Computed values

crystal & space group & system & functional & remark & result & experiment \\
\hline
In$_2$GaP$_2$As & No. 44 & (010)-oriented surface, 12.3 Å thick layer & LDA & doubtful: the result may owe much to the strain of another method's geometry & calculated E$_g$^dir 0.744 eV & - \\
Cd$_3$Hg$_3$SSe$_5$ & No. 156 & neutral antisite S on the Se sublattice (S$_{\mathrm{Se}}$) (site 1 of 5), 36-atom simulation cell & PBE0 & - & calculated widest band gap in the vicinity of the Fermi level 1.206 eV; calculated highest occupied to lowest unoccupied eigenvalue gap 1.206 eV & - \\
CrMo3C2N2 & P-6m2 & - & PBEsol & - & cell volume per atom 9.5 Å³/atom & - \\
Zn$_2$GaAl$_3$O$_8$ & No. 166 & - & PBEsol & - & lattice parameter a 5.749 angstrom; cell parameter along the c axis 14.24 angstrom & - \\
Nb$_3$Mo$_4$ & No. 12 & (110)-oriented surface, 4.4 Å thick layer & PBEsol & - & near-Fermi-level density of states (DOS, window half-width ≈ 0.2 eV) 1.253 states/eV per atom & - \\
Mg$_2$SnS$_3$ & No. 71 & - & PBEsol & without LO-TO splitting & highest-frequency Γ mode without LO–TO splitting 277 cm⁻¹ & - \\
CoNi$_2$S$_4$ & No. 141 & Co-site Bi (Bi$_{\mathrm{Co}}$), sublattice concentration 1/4 & PET-OMat-S (machine-learned potential) & - & energy of substitution 2.29 eV & - \\
Be$_3$ZnO$_4$ & No. 38 & neutral Zn-site vacancy (V$_{\mathrm{Zn}}$), 32-atom simulation cell & PBE & doubtful: the moment doesn't fit the electron count, so bands are partly filled on this k-mesh & net spin magnetization integrated over the cell 1.176 Bohr magnetons; maximum local spin moment 0.332 Bohr magnetons & - \\
Al$_2$O$_3$ & No. 160 & (11$\bar{2}$0)-oriented surface, 4.5 Å thick layer & HSE06@PBE & - & electron affinity 3.12 eV & Al2O3 (phase not stated): electron affinity = 1.92 eV \\
epsilon-HfH$_2$ & No. 139 & neutral N interstitial (N$_{\mathrm{i}}$), 24-atom cell, H-rich growth conditions & optB88-vdW & doubtful: it includes the strain energy of another functional's geometry & formation energy -0.54 eV & - \\
Cd$_2$SeTe & No. 156 & (11$\bar{2}$0)-oriented surface, 8.8 Å thick layer & HSEsol & - & calculated energy band gap 2.37 eV & - \\
WPb2 & P6222 & (0001) surface, 5.1 Å film & PBE & - & work function 3.81 eV & - \\